{"formula": "BaMg3O4", "sg": "Pm-3m, no. 221", "xc": "PBEsol", "remark": "doubtful: the cell and its end members may not have kept one structure", "energy of mixing from MgO and BaO in the Fm-3m structure [meV/atom]": 629.2}
{"formula": "BaMgO2", "sg": "P4/mmm, no. 123", "xc": "PBEsol", "remark": "doubtful: the cell and its end members may not have kept one structure", "energy of mixing from MgO and BaO in the Fm-3m structure [meV/atom]": 601.5}